Computed values

Formula & Symmetry & Case & Method & Calculated band gap [eV] \\
\hline
orthorhombic Ta$_2$MgS$_4$ & Imm2, no. 44 & at 16 GPa & HSE06 hybrid DFT & 0.56 \\
trigonal AlGa$_7$Te$_3$Se$_5$ & P3m1, no. 156 & - & HSE06+D3(BJ) & 1.34 \\